Computed values

## freestanding (101)-oriented monoclinic Hf0.5Zr0.5O2 (P21/c) thin film with a thickness of 8 cation layers, Hf/Zr alternating plane by plane, after adsorption of 2 H2O per side per 41 Å² cell
LDA on r2SCAN+rVV10 geometries results
remark: not checked against measurements
E_form from bulk monoclinic P21/c and free molecular H2O at 0 K: 78.0 meV per cation

## free-standing (100)-oriented film of polar orthorhombic HfO2 (Pmn21, 8 cation layers thick), indexed in a 3.4 × 5.1 × 3.8 Å basis, double-sided H2O adsorption, 2 per side per 39 Å² cell
PBEsol on r2SCAN+rVV10 geometries results
remark: not checked against measurements
E_form from bulk monoclinic P21/c and free molecular H2O at 0 K: 199.3 meV per cation
total energy of the corresponding bulk phase relative to the bulk m-phase (P21/c): 115.1 meV per cation